r2SCAN predicts that O at an interstitial site in low-density amorphous InGaZnO4, ρ = 5.53 g cm⁻³ (charge -1, with O bonded to Zn at 1.91 Å, In at 2.12 Å) (remark: a learned potential made the glass) has a Bader charge q_Bader of that O of -0.77 e.